First-principles data

Formula & Space group & System & Method & Remark & Result \\
\hline
B3 BeS & - & +1.5% equibiaxial strain in (110), other strain components zero & SevenNet-0+D3(BJ) (machine-learned potential) & - & strain energy 4.861 meV atom⁻¹; mean in-plane stress σ$_{∥}$ (positive = tensile) 3.601 GPa \\
KAgZn$_{3}$O$_{4}$ & Cm & biaxial ε$_{∥}$ = +1.6%, (010) plane & MACE-MPA-0 (machine-learned potential) & - & strain energy 2.987 meV atom⁻¹; mean in-plane stress σ$_{∥}$ (positive = tensile) 2.057 GPa \\
KAlSiO4 & I-4 & +1.2% biaxial strain in the (110) plane & MACE-MPA-0 (machine-learned potential) & - & strain energy 1.463 meV atom⁻¹; mean in-plane stress σ$_{∥}$ (positive = tensile) 1.210 GPa \\
Ta$_{4}$Nb$_{4}$MnFe & Cmmm & uniaxially strained by +2.4% along [010], zero transverse strain & r²SCAN+SOC & doubtful & strain energy 9.044 meV atom⁻¹ \\
NiPtAg2O4 & P2/m & +1.5% uniaxial strain along [010] & r2SCAN meta-GGA & - & strain energy 1.935 meV atom⁻¹; uniaxial stress σ (positive in tension) 3.204 GPa \\
chalcopyrite ZnGeAs$_{2}$ & - & biaxial ε$_{∥}$ = +2.4%, (110) plane & GGA-PBEsol & - & strain energy 11.13 meV atom⁻¹; mean in-plane stress σ$_{∥}$ (positive = tensile) 3.217 GPa \\
orthorhombic ZrMo$_{2}$O$_{8}$ & - & +1.6% equibiaxial strain in (001), other strain components zero & r2SCAN meta-GGA & - & strain energy 3.566 meV atom⁻¹; mean in-plane stress σ$_{∥}$ (positive = tensile) 1.786 GPa \\
Al$_{3}$GaC$_{2}$O$_{2}$ & Fmm2 & uniaxially strained by -0.8% along [010] & SCAN+rVV10 & - & strain energy 0.510 meV atom⁻¹; uniaxial stress σ (positive in tension) -1.888 GPa \\
Ru$_{2}$Al$_{3}$ & I4/mmm & uniaxially strained by -2% along [100] & PET-OMat-S (machine-learned potential) & - & strain energy 4.034 meV atom⁻¹; uniaxial stress σ (positive in tension) -4.700 GPa \\
Cs$_{2}$AgBiCl$_{6}$ double perovskite & - & -2.4% equibiaxial strain in (001), other strain components zero & r²SCAN+D3(BJ)-ATM & - & strain energy 8.836 meV atom⁻¹; mean in-plane stress σ$_{∥}$ (positive = tensile) -2.056 GPa \\
MnAg2AuS4 & I-42m & +1% biaxial strain in the (001) plane, other dimensions held & MACE-MPA-0 (machine-learned potential) & doubtful: it relaxed to a cell whose proportions differ from the given one's by over 8% & strain energy 1.660 meV atom⁻¹; mean in-plane stress σ$_{∥}$ (positive = tensile) 1.170 GPa \\
Th2NAsO & P3m1 & +1.5% biaxial strain in the (0001) plane, other dimensions held & PET-MAD-S 1.6 (machine-learned potential) & - & strain energy 7.180 meV atom⁻¹; mean in-plane stress σ$_{∥}$ (positive = tensile) 3.720 GPa \\
MgV$_{2}$O$_{6}$ & C2/m & +1.6% equibiaxial strain in (001), other strain components zero & GGA-PBEsol & doubtful: this method may have relaxed the cell to another structure than the given one & strain energy 1.919 meV atom⁻¹; mean in-plane stress σ$_{∥}$ (positive = tensile) 1.566 GPa \\
cubic CdSe & F-43m & uniaxially strained by +3% along [111] & GGA-PBEsol & - & strain energy 4.690 meV atom⁻¹; uniaxial stress σ (positive in tension) 1.838 GPa \\
KZrF5 & Immm & -1.5% biaxial strain in the (001) plane, other dimensions held & GGA-PBEsol & - & strain energy 3.160 meV atom⁻¹; mean in-plane stress σ$_{∥}$ (positive = tensile) -1.754 GPa \\
CsRbNa$_{2}$Ti$_{2}$O$_{6}$ & Amm2 & uniaxially strained by +1.2% along [100] & r2SCAN meta-GGA & - & strain energy 1.388 meV atom⁻¹; uniaxial stress σ (positive in tension) 2.425 GPa \\
FeAlGe & P4/nmm & shear strain of +2.25% between the [110] and [001] directions & PET-OMat-S (machine-learned potential) & - & strain energy 1.348 meV atom⁻¹; τ 1.350 GPa \\
Au & Fm-3m & +0.75% uniaxial strain along [111] & PET-OMat-S (machine-learned potential) & - & strain energy 0.060 meV atom⁻¹; uniaxial stress σ (positive in tension) 0.137 GPa \\
CoSn$_{2}$ & Fm-3m & biaxial ε$_{∥}$ = -1%, (001) plane & MACE-MPA-0 (machine-learned potential) & - & strain energy 2.297 meV atom⁻¹; mean in-plane stress σ$_{∥}$ (positive = tensile) -1.914 GPa \\
CsKNa$_{2}$Te$_{2}$ & P4mm & biaxial ε$_{∥}$ = +2.4%, (110) plane & PET-OMat-S (machine-learned potential) & - & strain energy 3.617 meV atom⁻¹; mean in-plane stress σ$_{∥}$ (positive = tensile) 0.586 GPa \\
SiTe2 & I-42d & -0.8% uniaxial strain along [001] & PET-OMat-S (machine-learned potential) & - & strain energy 0.068 meV atom⁻¹; uniaxial stress σ (positive in tension) -0.074 GPa \\
CdGa$_{4}$Bi$_{4}$Te & R3m & biaxial ε$_{∥}$ = -1.5%, (11-20) plane & PET-OMat-S+D3(BJ) (machine-learned potential) & - & strain energy 3.386 meV atom⁻¹; mean in-plane stress σ$_{∥}$ (positive = tensile) -1.125 GPa \\
TiGeO$_{4}$ & Cmmm & uniaxially strained by -0.75% along [001] & BLYP & - & strain energy 0.680 meV atom⁻¹; uniaxial stress σ (positive in tension) -2.755 GPa \\
TaNbBi2 & Pmm2 & +2% biaxial strain in the (010) plane & r2SCAN meta-GGA & doubtful & strain energy 5.422 meV atom⁻¹ \\